Computed values

PET-MAD-S 1.6 (machine-learned potential) gives monoclinic Na<sub>6</sub>ZnTl<sub>2</sub> [C2/m] (remark: doubtful) a bulk modulus B<sub>0</sub> of 19 GPa.
DFT (PBE) predicts that cubic AlN [F-43m] (-0.75% uniaxial strain along [111]) has a unit-cell edge length a of 4.395 angstrom, a crystallographic density D<sub>x</sub> of 3.207 g/cm3, a mean nearest-neighbor separation of 1.898 angstrom, a shortest Al–neighbor distance in the first coordination shell of 1.898 angstrom, a longest Al–X distance (X = first-shell neighbor) of 1.905 angstrom and a ⟨ε<sub>⊥</sub>⟩ of 0.111 %. When unstrained AlN (hexagonal, P63mc) is measured, the density is 3.26 g/cm³ (theoretical). When unstrained AlN (zincblende, F-43m) is measured, a = 4.38 Å (298 K).
DFT (PBE) predicts that tetragonal TaTiRu<sub>2</sub> [P4/mmm] (+4.5% shear strain between [110] and [001]) has a ⟨v<sub>F</sub>⟩ of 3.321 10⁵ m/s, a strain energy of 8.795 meV per atom and a stress in shear of 4.099 GPa.
DFT (PBE) gives cubic double perovskite Ba<sub>2</sub>CaMoO<sub>6</sub> (-3% biaxial strain in the (001) plane) a static dielectric constant κ of 75.6.
DFT (PBE) predicts that monoclinic Mn<sub>2</sub>AlSb [P2<sub>1</sub>] (+2% uniaxial strain along [001]) has a longest Al–X distance (X = first-shell neighbor) of 3.141 angstrom and a ⟨ε<sub>⊥</sub>⟩ of -0.495 %.
r2SCAN meta-GGA predicts that orthorhombic VSi [Cmmm] has a mean density of states in a window of roughly ±0.4 eV centred on E<sub>F</sub> of 0.657 states/eV per atom.
DFT (PBE) gives tetragonal TiNb<sub>2</sub>CN<sub>2</sub> [I4mm] (+0.8% uniaxial strain along [001]) a mean density of states in a window of roughly ±0.2 eV centred on E<sub>F</sub> of 0.412 states/eV per atom, a strain energy of 1.091 meV per atom and a σ (uniaxial, tension positive) of 4.055 GPa.
B3LYP predicts that orthorhombic YScAlN<sub>3</sub> [Imm2] (-3% biaxial strain in the (010) plane) has a theoretical E<sub>g</sub>^dir of 2.876 eV.